Simulation summary

Q: What does MACE-MPA-0 (machine-learned potential) give for VCu7Ge2 (space group I4/mmm, no. 139)?
A: The volume per atom is 14.4 Å3/atom.

Task: estimate the GGA-PBEsol result for Hf6NO (space group R-3, no. 148) (under 1.5 GPa).
Answer: volume per atom 16.7 Å3/atom

Task: estimate the LC-ωPBE result for stillwellite-type CaBPO5.
Answer: computed min. direct gap 13.17 eV and median optical excitation energy 21.45 eV

Q: What does GW (G0W0@HSE06) give for Zr2SnSSe5 (space group P3m1, no. 156)?
A: The computed min. direct gap is 1.907 eV.

Q: What does r2SCAN+rVV10 give for Hf2CoCu3Al2 (space group P3m1) (+1.6% uniaxial strain along [11-20])?
A: The volume per atom is 14.7 Å3/atom.

Task: estimate the PET-OMAD-S (machine-learned potential) result for IrPt (space group R-3m, no. 166).
Answer: volume per atom 14.5 Å3/atom

Task: estimate the r²SCAN result for NiGaPb2O6 (space group R3, no. 146).
Answer: magnetic moment per atom 0.26 μ_B/atom

Q: What does LDA give for Sr4SbAsBr2 (space group I-4m2, no. 119)?
A: The formation energy is -1.79 eV/atom.

Task: estimate the GGA-PBEsol result for AuAgPd2In2 (space group P3m1) (+3% biaxial strain in the (0001) plane) (remark: doubtful).
Answer: strain energy 23.82 meV per atom

Task: estimate the LDA result for Sn2CdBr6 (space group P-31m, no. 162) (remark: without LO-TO splitting).
Answer: ω_max(Γ) 169 cm⁻¹

Task: estimate the PET-OMAD-S (machine-learned potential) result for ordered Ag5Te2Se0.5S0.5 (space group C2, no. 5) (under 4.5 GPa).
Answer: volume per atom 21.7 Å3/atom

Q: What does TASK give for Mg5BeNiSe8 (space group Immm, no. 71)?
A: The average electron effective mass is 0.49 m₀.

Task: estimate the LDA result for TiTa5Ge3 (space group R3) (-0.8% biaxial strain in the (0001) plane).
Answer: computed electronic band gap 0.00 eV

Q: What does GGA-PBEsol give for Zn2Gd (space group Fd-3m) (-1% uniaxial strain along [110])?
A: The electronic DOS in a window of about ±0.2 eV centered on the Fermi energy is 0.626 states/eV per atom, the largest on-site spin moment is 6.822 Bohr magnetons, the strain energy is 0.698 meV per atom and the axial stress under uniaxial loading (tensile positive) is -1.127 GPa.

Task: estimate the vdW-DF3-opt2 result for CaAgSb (space group P-6m2, no. 187).
Answer: formation energy -0.68 eV/atom

Q: What does MACE-MPA-0 (machine-learned potential) give for Nb2IrCo (space group R-3m, no. 166)?
A: The volume per atom is 15.8 Å3/atom.